DFT results

monoclinic ZrO2 [P21/c], N on O's site next to Sr on Zr's site, charge +2, spin 1/2, on the O site with 3 Zr at a mean 2.09 Å, about C1 symmetry, nucleus: O with 4 Zr at 2.13 to 2.28 Å, 2.55 Å from the atom with the most spin / hybrid DFT (HSE06) / local p-channel spin population (PAW-sphere projection): 0.014 electrons